First-principles data

Crystal; Space group; Case; Functional; Remark; Azimuthally averaged tensile surface stress [N/m]
ferroselite (iron diselenide); -; (100) surface plane, Se termination above Fe; r2SCAN; -; 1.4
Cu₂La (101̄0); P6/mmm; Cu termination above La; r2SCAN; -; 0.7
Ta4Nb3; R-3m; (10-17) surface, ending in Ta4Nb3 over Ta4Nb3; r2SCAN; -; 2.5
PdSe₆Ta₂ (401̄); C2/m; Se termination above Se, Ta, Se and Pd; r2SCAN+rVV10; -; 0.5
nickel germanide (101̄0); P6₃/mmc; Ge termination above 2 Ni; r2SCAN; -; -1.0
A-site-ordered BaLaMn₂O₆ (101); -; half a layer of BaO termination above MnO₂; r2SCAN; -; 2.2
rock salt tin antimonide (111); Fm3̄m; half a layer of Sn termination above Sb; r2SCAN+rVV10; -; 0.8
BaPd₂Se₄ (201); P2₁/m; 3 Se termination above BaPdSe; r2SCAN+rVV10; -; 0.7
Sc8Se; P-62m; (10-10) surface, ending in half a plane of Sc2Se over Sc; r2SCAN; -; 0.5
CuO₄Y₂ (100); Cmce; half a layer of CuO₂ termination above Y; r2SCAN; -; 0.1
K2MgCl4; I4/mmm; (001) surface, ending in Cl over K; r2SCAN+rVV10; -; 0.1
Mg₂Sb₂Yb (101̄1); P3̄m1; Mg termination above Sb; r2SCAN+rVV10; -; 0.4
rock salt scandium antimonide (110); -; half a layer of ScSb termination above ScSb; r2SCAN+rVV10; -; 0.8
ammonium heptafluoroprotactinate (100); P2₁/c; half a layer of H₂F₂ termination above H; r2SCAN+rVV10; -; 0.1
HfNb₈ (310); C2/m; HfNb₈ termination above HfNb₈; r2SCAN; -; 2.3
As₂CdSn₂ (101̄1); R3̄m; half a layer of Cd termination above Sn; r2SCAN+rVV10; -; -0.1
ferrotapiolite (iron(II) tantalate); -; (001) surface plane, half a layer of FeO₂ termination above Ta; r2SCAN+U; -; -2.0
AlB2-type magnesium diboride (101̄0); P6/mmm; half a layer of Mg termination above B; r2SCAN; -; -0.4
Ba₆In₅N (0001); R3̄c; half a layer of N termination above In; r2SCAN; -; -0.1
U2W3Si4; P21/c; (100) surface, ending in Si over U; r2SCAN; -; 2.9
AuBaPtSn₂ (100); P4/nmm; AuBaPtSn2 termination above AuBaPtSn2; r2SCAN; -; 1.5
Ca2V2O7; C2/m; (110) surface, ending in 2 O over Ca; r2SCAN; -; 0.9
CuNiV4O12; C2; (100) surface, ending in 4 O over 2 V and O; r2SCAN+U; -; 0.8
Ni7Ir; Fm-3m; (110) surface, ending in half a plane of Ni over Ni3Ir; r2SCAN; -; 2.1
niobium digermanide (101̄0); P6₂22; half a layer of Nb termination above 2 Ge; r2SCAN; -; 0.8
BCoMo (001); Pnma; Co termination above B; r2SCAN; -; 3.0
Hägg carbide (C₂Fe₅); -; (100) surface plane, half a layer of Fe termination above Fe and C; r2SCAN; -; 0.8
BCaNPd (101); P4/nmm; Ca termination above Pd; r2SCAN; -; 1.3
B₂C₂Y (001); P4/mbm; half a layer of Y termination above B₂C₂; r2SCAN; -; 1.4
neodymium(III) telluride (101); Pnma; Te termination above Te and NdTe; r2SCAN+rVV10; 4f levels left out; 0.9
Ca10Al6Ge9; R-3m; (01-12) surface, ending in Al over Ge; r2SCAN; -; 0.4
Co₆Ge₆Hf (101̄1); P6/mmm; 2 Ge termination above 3 Co; r2SCAN; -; 3.1